We ran LDA on WSSe (P-6m2) and found that its lowest optical phonon frequency at Γ (imaginary shown as negative) is 26.98 cm⁻¹.